crystal	symmetry	method	result
SrMgF4	Cmc21	r2SCAN+D4	calculated E_gap 7.5 eV
orthorhombic ZrHf₂Nb₂N₅	Imm2, no. 44	r2SCAN	density of states within about 0.2 eV of the Fermi energy 0.385 states/eV per atom